DFT results

CdAlSbS [P3m1]
functional: r²SCAN
formation energy from the elements: -0.58 eV per atom

Zr2NiAl3 [R-3m], (11-23) surface
functional: r²SCAN+rVV10
work function Φ: 4.08 eV